First-principles data

[DFT-r2SCAN] monoclinic CuMnO2 (remark: without scattering by spins): lattice thermal conductivity along a at 300 K by the Boltzmann equation in r2SCAN = 9.51 W/(m K), lattice thermal conductivity along b at 300 K by the Boltzmann equation in r2SCAN = 26.37 W/(m K), lattice thermal conductivity along c at 300 K by the Boltzmann equation in r2SCAN = 29.75 W/(m K), mean lattice thermal conductivity with one isotope of each element at 300 K by the Boltzmann equation in r2SCAN = 22.38 W/(m K), lattice thermal conductivity in its best direction at 300 K by the Boltzmann equation in r2SCAN = 30.69 W/(m K)
[r2SCAN+rVV10] monoclinic Cu2CdGeTe2Se2 (space group No. 5): lattice thermal conductivity along a at 300 K by the Boltzmann equation in r2SCAN = 3.62 W/(m K), lattice thermal conductivity along b at 300 K by the Boltzmann equation in r2SCAN = 3.85 W/(m K), lattice thermal conductivity along c at 300 K by the Boltzmann equation in r2SCAN = 3.95 W/(m K), free path beyond which half of the heat is carried at 300 K by the Boltzmann equation in r2SCAN = 110.8 nm, mean lattice thermal conductivity with one isotope of each element at 300 K by the Boltzmann equation in r2SCAN = 3.77 W/(m K), share of the heat-carrying phonons' scattering that is by four-phonon collisions at 300 K by the Boltzmann equation in r2SCAN = 15.9 %
[DFT-r2SCAN] orthorhombic SrAl2SiO3N2 (space group No. 19): lattice thermal conductivity along a at 300 K by the Boltzmann equation in r2SCAN = 3.08 W/(m K), lattice thermal conductivity along b at 300 K by the Boltzmann equation in r2SCAN = 3.11 W/(m K), lattice thermal conductivity along c at 300 K by the Boltzmann equation in r2SCAN = 2.28 W/(m K), free path beyond which half of the heat is carried at 300 K by the Boltzmann equation in r2SCAN = 8.4 nm, mean lattice thermal conductivity with one isotope of each element at 300 K by the Boltzmann equation in r2SCAN = 2.86 W/(m K), share of the heat-carrying phonons' scattering that is by four-phonon collisions at 300 K by the Boltzmann equation in r2SCAN = 10.7 %
[DFT-r2SCAN] orthorhombic barium lutetium oxide BaLu2O4 (space group No. 62): lattice thermal conductivity along a at 300 K by the Boltzmann equation in r2SCAN = 5.31 W/(m K), lattice thermal conductivity along b at 300 K by the Boltzmann equation in r2SCAN = 10.95 W/(m K), lattice thermal conductivity along c at 300 K by the Boltzmann equation in r2SCAN = 4.68 W/(m K), free path beyond which half of the heat is carried at 300 K by the Boltzmann equation in r2SCAN = 41.0 nm, mean lattice thermal conductivity with one isotope of each element at 300 K by the Boltzmann equation in r2SCAN = 7.01 W/(m K), share of the heat-carrying phonons' scattering that is by four-phonon collisions at 300 K by the Boltzmann equation in r2SCAN = 4.6 %